{"compound": "elemental ruthenium", "space_group": "#225", "system": "neutral O at an interstitial site, 27-site supercell", "method": "GGA-PBE", "displacement d_max of the most displaced host atom [angstrom]": 0.147}
{"compound": "MoZr3Hf2N6", "space_group": "#6", "system": "neutral O at an interstitial site, 24-site supercell", "method": "GGA-PBEsol", "displacement d_max of the most displaced host atom [angstrom]": 0.249}
{"compound": "InTlP2S7", "space_group": "#5", "system": "neutral interstitial S, 33-site supercell", "method": "GGA-PBE", "displacement d_max of the most displaced host atom [angstrom]": 1.121}
{"compound": "Hf2CSn MAX phase", "space_group": "P63/mmc", "system": "neutral N interstitial, 32-atom cell", "method": "GGA-PBEsol", "displacement d_max of the most displaced host atom [angstrom]": 0.438}
{"compound": "BiHgCa", "space_group": "#216", "system": "neutral H at an interstitial site, 24-site supercell", "method": "GGA-PBEsol", "displacement d_max of the most displaced host atom [angstrom]": 0.413}
{"compound": "Zr4HfC2N3", "space_group": "#8", "system": "neutral H at an interstitial site, 30-site supercell", "method": "GGA-PBE", "displacement d_max of the most displaced host atom [angstrom]": 0.109}
{"compound": "VTiO4", "space_group": "#65", "system": "neutral B at an interstitial site, 24-site supercell", "method": "LDA", "displacement d_max of the most displaced host atom [angstrom]": 0.344}
{"compound": "ordered Sn0.25Ge0.75Te", "space_group": "#8", "system": "neutral interstitial Ge, 24-site supercell", "method": "GGA-PBEsol", "displacement d_max of the most displaced host atom [angstrom]": 0.496}
{"compound": "ordered Hf0.75Zr0.25O2", "space_group": "#38", "system": "neutral interstitial Hf, 24-site supercell", "method": "GGA-PBEsol", "displacement d_max of the most displaced host atom [angstrom]": 0.223}
{"compound": "AuSn4", "space_group": "C2/c", "system": "neutral Sn interstitial, 30-atom cell", "method": "r²SCAN", "displacement d_max of the most displaced host atom [angstrom]": 2.084}
{"compound": "Al6Cu", "space_group": "#12", "system": "neutral O at an interstitial site, 28-site supercell", "method": "GGA-PBE", "displacement d_max of the most displaced host atom [angstrom]": 0.167}
{"compound": "polydymite (trinickel tetrasulfide)", "system": "neutral interstitial S, 28-site supercell", "method": "GGA-PBE", "displacement d_max of the most displaced host atom [angstrom]": 0.901}
{"compound": "Cd6S5Te", "space_group": "#156", "system": "neutral Li at an interstitial site, 36-site supercell", "method": "GGA-PBEsol", "displacement d_max of the most displaced host atom [angstrom]": 0.188}
{"compound": "ordered Mg0.25Cd0.75O", "space_group": "#215", "system": "neutral H at an interstitial site, 32-site supercell", "method": "GGA-PBEsol", "displacement d_max of the most displaced host atom [angstrom]": 0.435}
{"compound": "Ga3AsN2", "space_group": "#36", "system": "neutral vacant Ga site (3-fold site), 36-site supercell", "method": "r²SCAN", "displacement d_max of the most displaced host atom [angstrom]": 0.699}
{"compound": "Zn2Hg3MgS6", "space_group": "#156", "system": "neutral interstitial S, 36-site supercell", "method": "GGA-PBE", "displacement d_max of the most displaced host atom [angstrom]": 1.099}
{"compound": "LiCuAl10O16", "space_group": "P2/m", "system": "neutral F interstitial, 28-atom cell", "method": "GGA-PBEsol", "displacement d_max of the most displaced host atom [angstrom]": 0.174}
{"compound": "monoclinic BaBiO3", "space_group": "C2/m", "system": "neutral C interstitial, 30-atom cell", "method": "GGA-PBE", "displacement d_max of the most displaced host atom [angstrom]": 1.052}
{"compound": "MoNbSe4", "space_group": "#164", "system": "neutral H at an interstitial site, 36-site supercell", "method": "PBE+D3(BJ)", "remark": "doubtful: the cell's symmetry or starting geometry may have kept it from a lower structure", "displacement d_max of the most displaced host atom [angstrom]": 0.085}
{"compound": "HfZrS4", "space_group": "P-3m1", "system": "neutral O interstitial, 36-atom cell", "method": "PBE+D3(BJ)", "displacement d_max of the most displaced host atom [angstrom]": 0.911}
{"compound": "rock-salt hafnium(IV) carbide", "space_group": "#225", "system": "neutral interstitial C, 32-site supercell", "method": "r²SCAN", "displacement d_max of the most displaced host atom [angstrom]": 0.330}
{"compound": "Ti2ZrHfO8", "space_group": "#82", "system": "neutral vacant O site (site 2 of 2), 24-site supercell", "method": "GGA-PBE", "displacement d_max of the most displaced host atom [angstrom]": 0.208}
{"compound": "CuBaB2O5", "space_group": "#5", "system": "neutral interstitial O, 27-site supercell", "method": "GGA-PBE", "displacement d_max of the most displaced host atom [angstrom]": 0.559}
{"compound": "SiCO4", "space_group": "#20", "system": "neutral vacant O site (site 2 of 2), 24-site supercell", "method": "GGA-PBE", "displacement d_max of the most displaced host atom [angstrom]": 0.441}